DFT results

| formula | system | theory | remark | shift in adsorption energy vs. the clean surface (positive if weaker) [eV] |
|---|---|---|---|---|
| (CH3)3CNH2 adsorbed on Ru(0001) precovered with 1.3 dmbd per nm² | 1.59 nm² cell, dmbd: 2,3-dimethylbutadiene | rev-vdW-DF2 | this method missed its lab check on clean surfaces; the clean surface's cell may differ in width | 0.20 |
| H2O adsorbed on Mo(110) precovered with 8.9 Cl per nm² | 1.12 nm² cell | r2SCAN+rVV10//rev-vdW-DF2 | the same calculation in rev-vdW-DF2 missed its lab check on clean surfaces; it binds differently on the clean surface | 0.59 |
| Ir(MeCp)(chd) adsorbed on Ir(211) precovered with 7.7 CO per nm² | 1.82 nm² cell, chd: 1,3-cyclohexadiene | optB88-vdW//rev-vdW-DF2 | the same calculation in rev-vdW-DF2 missed its lab check on clean surfaces; an adsorbate's ring lies on the surface, and has nearly left its metal; an adsorbed state may be short-lived | 3.17 |
| Si2Cl6 adsorbed on Si-terminated Mo3Si(110) precovered with 5.9 Br per nm² | 1.35 nm² cell | r2SCAN+rVV10//rev-vdW-DF2 | the same calculation in rev-vdW-DF2 missed its lab check on clean surfaces; it binds differently on the clean surface | 0.24 |